Calculated properties

α-quartz SiO2, Os incorporated on the Si sublattice, spin-3/2 center with charge -1 and roughly C2 symmetry | PBEsol on HSE06 geometries | total spin population on the O atoms 0.84 electrons | total spin population on the Os atoms 2.12 electrons | total spin population on the Si atoms 0.04 electrons